Calculated properties

With ωB97M-V//r2SCAN+rVV10, we obtain for the reaction O-AlMe(OiPr)* + H → O-Al(OiPr)(CH2)* + H2 (hydrogen abstraction by a radical; following O-H* + AlMe2(OiPr) → O-AlMe(OiPr)* + CH4; the grafted Al is bonded to one O and one OH of the surface) on hydroxylated α-cristobalite SiO₂(101) with 4.9 single silanols per nm² (1.63 nm² surface cell) (remark: not checked against measurements) a transition-state energy relative to the adsorbed state of 0.33 eV, an E_TS relative to separated reactants of 0.39 eV, an energy barrier of the reverse surface reaction, from adsorbed products of 0.54 eV and an overall reaction barrier, maximum energy rise from any state to a subsequent state, including product desorption of 0.39 eV.
With r2SCAN+rVV10, we obtain for the etch step (*Ge)2SiF2 + F(g) → (*Ge)SiF3 + *Ge• (F• breaking the Si-Ge back bond, from the Si side; once the site has reacted with 1 F2; Ge in place of two of the site's Si neighbours) on F-terminated Si(100)-(2×1), one F per dimer atom (1.18 nm² surface cell) (remark: this method missed its lab check on barriers; no saddle was found; semilocal DFT tends to lower or remove radicals' barriers; the path was followed in a higher electronic state) an activation energy from the initial state of 0.00 eV.